First-principles data

r2SCAN+rVV10 run on unsupported 6-cation-layer (100) slab cleaved from ferroelectric o-HfO2 (Pca21), polar axis c, 1×2 cell, bare, doped with 1 Zr for Hf per 51 Å² cell, dopants in the second cation layer (remark: not checked against measurements) finished: solution energy (taking up monoclinic ZrO2 and giving off monoclinic HfO2) = -0.037 eV per Zr, doping-induced change in the vacuum level difference (dopant-side surface minus opposite surface) = -0.04 eV